Calculated properties

Calculations on the 99Ru Mössbauer spectrum of monoclinic RuAgRbCl6 (C2) with r2SCAN+rVV10 yield a δ(Ru) relative to metallic Ru of -0.41 mm/s, an e²qQ for Ru of 1.31 mm/s, a V_zz(Ru) of 16.9 ×10²¹ V/m² and an EFG asymmetry parameter η at the Ru site of 0.86.

Calculations on hexagonal AlVTi (P63/mmc) with r2SCAN meta-GGA yield a closest V–Al contact distance of 2.58 Å and a distance between nearest titanium atoms of 2.71 Å.

With r2SCAN meta-GGA, we obtain for tetragonal Ni2PrB2C (I4/mmm) an average Pr Bader charge of 1.70 e, an average Ni Bader charge of -0.13 e, an average B Bader charge of 0.47 e and an average C Bader charge of -2.37 e.

Calculations on orthorhombic Ir3Y2Ge4 (Cmce) with r2SCAN meta-GGA yield an average interband ε₂ between 800 and 2500 nm of 30.

Calculations on MnNb2Se6 (C2/m) with r2SCAN+rVV10 yield a volume per atom of 22 Å3/atom.

Calculations on tetragonal Sn4MoMg (I4/mcm) with r2SCAN meta-GGA yield a D(E_F) with spin-orbit interaction of 0.73 per eV per atom.

Calculations on PbU2Se5 (P21/c) with r2SCAN+rVV10 yield a largest spin magnetic moment in an atom-centered sphere of 2.06 μB and a ΔE (lowest non-altermagnetic order minus lowest altermagnetic order) of -10 meV per magnetic atom.

With r2SCAN meta-GGA, we obtain for rhombohedral Au2Mg2LaGe2 (R-3m) a plasma energy ħω_p of 4.02 eV, an rms band velocity at the Fermi level of 7.68 ×10⁵ m/s, a ρλ of 24.8 ×10⁻¹⁶ Ω m², an ω_p,min of 3.82 eV, a largest principal value of ω_p of 4.39 eV and a resistivity–mean free path product along the best axis of 21.1 ×10⁻¹⁶ Ω m².